Computed values

crystal	space group	case	functional	remark	result	measured
As3Ga4InP2	R3m, rhombohedral	-	r2SCANh	-	calculated bandgap energy 1.58 eV	-
wurtzite CdSe	P63mc	-	rSCAN	-	calculated bandgap energy 1.05 eV	band gap 1.7 eV (hexagonal)
RbSbZn	P63/mmc, hexagonal	-	MS2	doubtful: it includes the strain energy of another functional's geometry	enthalpy of formation -0.35 eV atom⁻¹	-
Sn2PtS4Se2	C2/m	-0.5% biaxial strain in the (100) plane	r2SCAN+D3(BJ)	without LO-TO splitting	highest phonon wavenumber at q = 0 (without LO–TO splitting) 326 cm⁻¹	-
Lu2Ru3Pt	R-3m	-	SevenNet-0 (machine-learned potential)	-	Voigt–Reuss–Hill shear modulus 29.74 GPa; polycrystalline Young's modulus (Hill) 84.89 GPa; elastic stiffness constant C11 242.8 GPa; elastic stiffness constant C12 179.9 GPa; elastic stiffness constant C13 160.5 GPa; elastic stiffness constant C33 267.9 GPa	-
B2 VRu	Pm-3m	-	TM	-	mean density of states in a window of roughly ±0.2 eV centred on E_F 1.587 states/eV per atom; average electron speed at the Fermi level 3.018 10⁵ m/s	-
BaO6PPd	P312, trigonal	-	HSE06	without LO-TO splitting	highest phonon wavenumber at q = 0 (without LO–TO splitting) 766 cm⁻¹	-
Co4NbV3	I4/mmm, tetragonal	-	PBEsol	-	longitudinal acoustic velocity (polycrystalline average) 6.351 km s⁻¹; polycrystalline transverse sound velocity 2.989 km s⁻¹; Debye characteristic temperature from elastic data 439.1 K	-